We ran ωB97M-V/SMD//B3LYP-D4 with no outer waters on the aqueous conversion of [Cu(SO3)(H2O)3] (square pyramidal, doublet, ligand bound by 2 O) to [Cu(SO3)(H2O)4] (trigonal bipyramidal, doublet, ligand bound by 1 S) (balanced by liquid water; ligand, in any protonation state: sulfite) (remark: not checked against measurements) and found that its standard Gibbs energy change at 25 °C is 24.8 kJ/mol. When the aqueous conversion of [Hf(NO3)(OH)(H2O)5]²⁺ (dodecahedral, singlet, ligand bound by 2 O) to [Hf(NO3)(OH)(H2O)4]²⁺ (pentagonal bipyramidal, singlet, ligand bound by 2 O) (balanced by liquid water; ligand, in any protonation state: nitrate) is calculated with r2SCAN-D4/SMD//B3LYP-D4 with no outer waters (remark: not checked against measurements), the standard Gibbs energy change at 25 °C is -2.2 kJ/mol. When the aqueous conversion of [TiOCl2(OH)(H2O)2]⁻ (distorted octahedral, singlet) to [TiOCl2(OH)]⁻ (tetrahedral, singlet) (balanced by liquid water) is calculated with LC-ωPBE-D3(BJ)/SMD//B3LYP-D4 with no outer waters (remark: not checked against measurements), the standard Gibbs energy change at 25 °C is -16.5 kJ/mol. When the aqueous conversion of [SbF(OH)4]²⁻ (distorted square pyramidal, singlet) to [SbOF(OH)2]²⁻ (seesaw, singlet) (balanced by liquid water) is calculated with PBE0-D3(BJ)/SMD//B3LYP-D4 with no outer waters (remark: not checked against measurements), the standard Gibbs energy change at 25 °C is -0.5 kJ/mol. When the aqueous conversion of [Fe(C2H6O7P2)(OH)(H2O)3] (octahedral, sextet, ligand bound by 2 phosphoryl O, protonated at alcohol O and phosphoryl O ×2) to [Fe(C2H6O7P2)(OH)(H2O)2] (octahedral, sextet, ligand bound by 1 alcohol OH and 2 phosphoryl O, protonated at coordinated alcohol O and phosphoryl O ×2) (balanced by liquid water; ligand, in any protonation state: 1-hydroxyethane-1,1-diphosphonate) is calculated with LC-ωPBE-D3(BJ)/SMD//B3LYP-D4 with no outer waters (remark: not checked against measurements), the standard Gibbs energy change at 25 °C is -2.6 kJ/mol. We ran LC-ωPBE-D3(BJ)/SMD//B3LYP-D4 with no outer waters on the aqueous conversion of [Cu(C3H6NO3)(H2O)2] (distorted seesaw, singlet, ligand bound by 1 alcohol OH and 1 amine N, protonated at coordinated alcohol O) to [Cu(C3H6NO3)(H2O)3] (tetrahedral, singlet, ligand bound by 1 amine N, protonated at alcohol O) (balanced by liquid water; ligand, in any protonation state: L-serinate) (remark: not checked against measurements; a structure keeps a stray imaginary mode) and found that its standard Gibbs energy change at 25 °C is 19.0 kJ/mol. We ran r2SCAN-D4/SMD//B3LYP-D4 with no outer waters on the aqueous conversion of [WO2(C2H3O2)(OH)2(H2O)]⁻ (distorted octahedral, singlet, ligand bound by 1 carboxyl O) to [WO2(C2H3O2)(OH)2]⁻ (octahedral, singlet, ligand bound by 2 carboxyl O) (balanced by liquid water; ligand, in any protonation state: acetate) (remark: not checked against measurements) and found that its standard Gibbs energy change at 25 °C is -1.9 kJ/mol. When the aqueous conversion of [La(OH)3(H2O)4] (roughly pentagonal bipyramidal, singlet) to [La(OH)3(H2O)] (tetrahedral, singlet) (balanced by liquid water) is calculated with ωB97M-V/SMD//B3LYP-D4 with no outer waters (remark: not checked against measurements), the standard Gibbs energy change at 25 °C is -22.6 kJ/mol. We ran ωB97M-V/SMD//B3LYP-D4 with no outer waters on the aqueous conversion of [CoCl4(OH)]²⁻ (trigonal bipyramidal, quintet) to [CoCl4(OH)(H2O)]²⁻ (octahedral, quintet) (balanced by liquid water) (remark: not checked against measurements) and found that its standard Gibbs energy change at 25 °C is 21.6 kJ/mol. When the aqueous conversion of [SbF3(H2O)2] (roughly square pyramidal, singlet) to [SbF3] (trigonal pyramidal, singlet) (balanced by liquid water) is calculated with r2SCAN-D4/SMD//B3LYP-D4 with no outer waters (remark: not checked against measurements), the standard Gibbs energy change at 25 °C is -0.9 kJ/mol. We ran PBE0-D3(BJ)/SMD//B3LYP-D4 with no outer waters on the aqueous conversion of [Cu(HPO4)(H2O)4] (square pyramidal, doublet, ligand bound by 1 phosphoryl O, protonated at phosphoryl O) to [Cu(HPO4)(H2O)4] (octahedral, doublet, ligand bound by 2 phosphoryl O, protonated at phosphoryl O) (ligand, in any protonation state: phosphate) (remark: not checked against measurements) and found that its standard Gibbs energy change at 25 °C is 6.6 kJ/mol. We ran LC-ωPBE-D3(BJ)/SMD//B3LYP-D4 with no outer waters on the aqueous conversion of [Ca(C6H4O2)(H2O)6] (capped octahedral, singlet, ligand bound by 1 phenolic O) to [Ca(C6H4O2)(H2O)7] (square antiprismatic, singlet, ligand bound by 1 phenolic O) (balanced by liquid water; ligand, in any protonation state: catecholate) (remark: not checked against measurements) and found that its standard Gibbs energy change at 25 °C is 8.9 kJ/mol. We ran ωB97M-V/SMD//B3LYP-D4 with no outer waters on the aqueous conversion of [BaF(OH)(H2O)7] (distorted tricapped trigonal prismatic, singlet) to [BaF(OH)(H2O)6] (square antiprismatic, singlet) (balanced by liquid water) (remark: not checked against measurements) and found that its standard Gibbs energy change at 25 °C is -17.2 kJ/mol. When the aqueous conversion of [La(NH3)(H2O)7]³⁺ (square antiprismatic, singlet) to [La(NH3)(H2O)9]³⁺ (bicapped square antiprismatic, singlet) (balanced by liquid water) is calculated with LC-ωPBE-D3(BJ)/SMD//B3LYP-D4 with no outer waters (remark: not checked against measurements), the standard Gibbs energy change at 25 °C is 32.7 kJ/mol. We ran r2SCAN-D4/SMD//B3LYP-D4 with no outer waters on the aqueous conversion of [Co(NH2OH)(OH)(H2O)4]⁺ (octahedral, quartet, ligand bound by 1 amine N, protonated at O on N) to [Co(NH2OH)(OH)(H2O)3]⁺ (trigonal bipyramidal, quartet, ligand bound by 1 amine N, protonated at O on N) (balanced by liquid water; ligand, in any protonation state: hydroxylamine) (remark: not checked against measurements) and found that its standard Gibbs energy change at 25 °C is 13.6 kJ/mol. When the aqueous conversion of [Fe(C2H3O2)(H2O)5]⁺ (octahedral, quintet, ligand bound by 1 carboxyl O) to [Fe(C2H3O2)(H2O)4]⁺ (octahedral, quintet, ligand bound by 2 carboxyl O) (balanced by liquid water; ligand, in any protonation state: acetate) is calculated with LC-ωPBE-D3(BJ)/SMD//B3LYP-D4 with no outer waters (remark: not checked against measurements), the standard Gibbs energy change at 25 °C is -4.0 kJ/mol. We ran ωB97M-V/SMD//B3LYP-D4 with no outer waters on the aqueous conversion of [TiF(OH)(H2O)4]²⁺ (octahedral, singlet) to [TiF(OH)(H2O)5]²⁺ (pentagonal bipyramidal, singlet) (balanced by liquid water) (remark: not checked against measurements) and found that its standard Gibbs energy change at 25 °C is 31.4 kJ/mol. We ran ωB97M-V/SMD//B3LYP-D4 with no outer waters on the aqueous conversion of [Zn(C6H5O3)(H2O)4]⁺ (octahedral, singlet, ligand bound by 1 carbonyl O and 1 phenolic O) to [Zn(C6H5O3)(H2O)2]⁺ (tetrahedral, singlet, ligand bound by 1 carbonyl O and 1 phenolic O) (balanced by liquid water; ligand, in any protonation state: maltolate) (remark: not checked against measurements) and found that its standard Gibbs energy change at 25 °C is 19.4 kJ/mol. We ran ωB97M-V/SMD//B3LYP-D4 with no outer waters on the aqueous conversion of [Ba(C3H2O4)(H2O)6] (distorted dodecahedral, singlet, ligand bound by 2 carboxyl O) to [Ba(C3H2O4)(H2O)7] (square antiprismatic, singlet, ligand bound by 1 carboxyl O) (balanced by liquid water; ligand, in any protonation state: malonate) (remark: not checked against measurements) and found that its standard Gibbs energy change at 25 °C is 7.4 kJ/mol. We ran LC-ωPBE-D3(BJ)/SMD//B3LYP-D4 with no outer waters on the aqueous conversion of [Sn(C2H4NO2)(H2O)2]⁺ (distorted seesaw, singlet, ligand bound by 1 amine N and 1 carboxyl O) to [Sn(C2H5NO2)(OH)(H2O)]⁺ (trigonal pyramidal, singlet, ligand bound by 1 carboxyl O, protonated at amine N) (balanced by liquid water; ligand, in any protonation state: glycinate) (remark: not checked against measurements) and found that its standard Gibbs energy change at 25 °C is 1.1 kJ/mol. When the aqueous conversion of [Ru(HO2)(OH)4(H2O)]⁻ (octahedral, triplet, ligand bound by 1 O, protonated at O) to [Ru(O2)(OH)3(H2O)]⁻ (trigonal bipyramidal, singlet, ligand bound by 1 O) (balanced by liquid water; ligand, in any protonation state: peroxide) is calculated with PBE0-D3(BJ)/SMD//B3LYP-D4 with no outer waters (remark: not checked against measurements), the standard Gibbs energy change at 25 °C is 13.0 kJ/mol. When the aqueous conversion of [LaF5(OH)]³⁻ (octahedral, singlet) to [LaF5(OH)]³⁻ (trigonal prismatic, singlet) is calculated with ωB97M-V/SMD//B3LYP-D4 with 12 explicit outer waters and a learned potential's vibrations (remark: not checked against measurements; unsure by about 10 kJ/mol), the standard Gibbs energy change at 25 °C is 17.0 kJ/mol. We ran r2SCAN-D4/SMD//B3LYP-D4 with no outer waters on the aqueous conversion of [Cu(HO2)(H2O)4]⁺ (square pyramidal, doublet, ligand bound by 1 O, protonated at O) to [Cu(HO2)(H2O)3]⁺ (square planar, doublet, ligand bound by 1 O, protonated at O) (balanced by liquid water; ligand, in any protonation state: peroxide) (remark: not checked against measurements) and found that its standard Gibbs energy change at 25 °C is 7.7 kJ/mol. When the aqueous conversion of [Hf(C2F3O2)(OH)3(H2O)3] (capped octahedral, singlet, ligand bound by 1 carboxyl O) to [Hf(C2F3O2)(OH)3(H2O)2] (octahedral, singlet, ligand bound by 1 carboxyl O) (balanced by liquid water; ligand, in any protonation state: trifluoroacetate) is calculated with ωB97M-V/SMD//B3LYP-D4 with 12 explicit outer waters and a learned potential's vibrations (remark: not checked against measurements; unsure by about 10 kJ/mol), the standard Gibbs energy change at 25 °C is 2.0 kJ/mol.